DFT results

With DFT (r2SCAN), we obtain for SrBePF (P4/nmm, #129) a density of 3.73 g/cm³, an energy above competing phases of -18 meV/atom and a cohesive energy of 4.60 eV/atom.

Calculations on the (110) SrAcCrO4 surface (I4mm, #107) with the study of adsorption in HSE06 (starting from r2SCAN's structures) yield an adsorption energy of CO by HSE06 of -0.69 eV.